DFT results

| crystal | system | theory | remark | non-dissociative adsorption energy (negative if bound) [eV] |
|---|---|---|---|---|
| non-crystalline SiO2 with 4.1 surface OH groups per square nanometer | HfI4 adsorbed on a full inhibitor layer of trimethoxy(propyl)silane (bound by Si(nPr)(OMe)3 + H* → SiC5H13O2* + CH4O; 2.8 per nm²), less one molecule per cell,, 1.45 nm² cell | r2SCAN+rVV10 | not checked against measurements; one patch of a glass that a learned potential made; the slab has a lower form | -1.39 |
| bare W(110) | MoF6 adsorbed on a full inhibitor layer of butanethiol (bound by BuSH → C4H9* + S* + ½ H2; 2.7 per nm²), 1.48 nm² cell | rev-vdW-DF2//r2SCAN+rVV10 | not checked against measurements; the inhibitors move aside, over an unknown barrier | -1.62 |
| amorphous Si3N4 with 4.3 NH2 and 4.3 NH per nm² | (dimethylamino)dimethyl(3,3,3-trifluoropropyl)silane adsorbed, 1.16 nm² cell | optB88-vdW//r2SCAN+rVV10 | not checked against measurements; one patch of a glass that a learned potential made; the slab has a lower form | -1.06 |
| non-crystalline Al2O3 with 7.2 surface OH groups per square nanometer | Si2H6 adsorbed, 1.11 nm² cell | HSE06-D3(BJ)//r2SCAN+rVV10 | not checked against measurements; includes a surface proton's move; one patch of a glass that a learned potential made; the slab has a lower form | -0.77 |
| TiN(111), with a full layer of O in the places of the next N, and H on one O in three | (cyclopentadienyl)trimethoxohafnium adsorbed, 0.93 nm² cell | r2SCAN+rVV10 | not checked against measurements; crowded by its periodic images | -1.64 |
| bare Mo(110) | (diisopropylamino)silane adsorbed, 1.12 nm² cell | optB88-vdW//r2SCAN+rVV10 | not checked against measurements | -2.79 |
| bare Ru(0001) | H2 adsorbed on a full inhibitor layer of ethanethiol (bound by EtSH → C2H5S* + ½ H2; 6.3 per nm²), 1.57 nm² cell | rev-vdW-DF2//r2SCAN+rVV10 | r2SCAN+rVV10 missed its lab check on layers' densities and losses | -0.05 |
| non-crystalline TiO2 with 4.1 surface OH groups per square nanometer | bis(ethylcyclopentadienyl)ruthenium adsorbed on a full inhibitor layer of butanethiol (bound by BuSH + OH* → C4H9S* + H2O; 2.7 per nm²), 1.46 nm² cell | rev-vdW-DF2//r2SCAN+rVV10 | not checked against measurements; one patch of a glass that a learned potential made | -0.81 |
| non-crystalline HfO2 with 6.7 surface OH groups per square nanometer | N,N-dimethylaniline adsorbed, 1.19 nm² cell | HSE06-D3(BJ)//r2SCAN+rVV10 | not checked against measurements; one patch of a glass that a learned potential made | -1.33 |
| native cobalt oxide, modelled as wurtzite CoO(0001) with 5.7 bridging OH/nm² | MoCl5 adsorbed on a full inhibitor layer of acetic acid (bound by AcOH + OH* → C2H3O2* + H2O; 5.7 per nm²), 1.40 nm² cell | rev-vdW-DF2//r2SCAN+rVV10 | not checked against measurements; its electronic state is in doubt; the adsorbed precursor is ionized, so this holds only at about one per cell; this method nearly closes the oxide's gap | -0.93 |
| Si(100) (2×1) reconstructed surface with every dimer atom capped by one Cl | aniline adsorbed, 1.18 nm² cell | rev-vdW-DF2//r2SCAN+rVV10 | not checked against measurements | -0.35 |